DFT results

crystal; space group; case; functional; shortest Pd–Pd distance [Å]; shortest Pd–Rh distance [Å]; shortest Rh–Rh distance [Å]
Rh; Fm3̄m, No. 225; palladium atoms randomly occupying rhodium lattice sites, N_defects/N_sites = 5.8/100; DFT-PBEsol; 2.68; 2.66; 2.63